{"formula": "MgGeZnSe3", "sg": "P3m1", "xc": "r2SCANh", "calculated band gap Eg [eV]": 0.6}
{"formula": "VCa2O4", "sg": "Pbam", "case": "in the ferromagnetic phase", "xc": "LDA", "remark": "doubtful: the gap is so narrow that the bands may be crossed or inverted", "calculated band gap Eg [eV]": 0.0}
{"formula": "Ba2SeH2", "sg": "I4/mmm", "xc": "ωB97X", "calculated band gap Eg [eV]": 7.6}
{"formula": "Ni2Sc2Ge3", "sg": "Cmcm", "case": "under biaxial strain of -1% in the (001) plane", "xc": "HSE06", "calculated band gap Eg [eV]": 0.0}
{"formula": "tetragonal cesium tin bromide", "case": "in the CsPbBr3 lattice", "xc": "HSE06", "calculated band gap Eg [eV]": 1.4}
{"formula": "Cu2BaO2", "sg": "I4_1/amd", "case": "uniaxial strain ε = +2% along [100]", "xc": "LDA", "calculated band gap Eg [eV]": 1.3}
{"formula": "ScInN2", "sg": "P-3m1", "case": "25% unlike-species pairs, P-3m1 ordering", "xc": "HSE12s", "calculated band gap Eg [eV]": 1.8}
{"formula": "Co2Nb", "sg": "P6_3/mmc", "case": "under biaxial strain of -3% in the (10-10) plane", "xc": "HSE06", "calculated band gap Eg [eV]": 0.0, "lab value": "unstrained Co2Nb (MgCu2 type, Fd-3m): band gap 0 eV (a metal, no gap)"}
{"formula": "Sc4BSb2", "sg": "I4/mmm", "xc": "r2SCAN", "calculated band gap Eg [eV]": 0.0}
{"formula": "ZrCaN2", "sg": "R-3m", "xc": "HISS", "calculated band gap Eg [eV]": 2.0}
{"formula": "CdPb3Se4", "sg": "I4/mmm", "case": "I4mm-ordered", "xc": "r2SCAN", "calculated band gap Eg [eV]": 0.0}
{"formula": "CaSnBr4", "sg": "C2/m", "xc": "DD-RSH-CAM", "calculated band gap Eg [eV]": 4.1}
{"formula": "Al3NiNb2", "sg": "P6_3/mmc", "case": "(10-10) biaxial strain, ε∥ = +2.4%, ε⊥ = 0", "xc": "HSE06", "calculated band gap Eg [eV]": 0.0}
{"formula": "Hf2GeSiO8", "sg": "P2/m", "xc": "r2SCAN", "calculated band gap Eg [eV]": 2.4}
{"formula": "Au2BeGeSe4", "sg": "Ama2", "xc": "HSE06", "calculated band gap Eg [eV]": 0.0}
{"formula": "CaAt2", "sg": "P-3m1", "xc": "mBJ+SOC", "calculated band gap Eg [eV]": 3.1}